skutterudite CoAs3 (Im-3, No. 204) by r2SCAN meta-GGA → average Bader volume per Co atom 11.4 Å³, average Bader volume per As atom 19.1 Å³
ZnBa2As2 (Cmc21, No. 36) by r2SCAN+rVV10 → average Bader volume per Ba atom 29.5 Å³, average Bader volume per Zn atom 19.2 Å³, average Bader volume per As atom 39.7 Å³